First-principles data

C13H13NO2S (space group P21) by r2SCAN+rVV10 shifted to the HSE06 gap → refractive index at long wavelengths 1.83, electronic permittivity 3.35, refractive index at 589 nm 1.90, birefringence at long wavelengths 0.355, birefringence at 589 nm 0.413, Abbe number 14